Calculations on S at the Σ5 (210)[001] symmetric tilt grain boundary in fcc Au (one solute atom per 0.76 nm²) with r2SCAN (remark: not checked against measurements) yield an E_seg^FS (substitutional site in bulk Au → most stable site on either fracture surface, negative = bound) of -2.11 eV.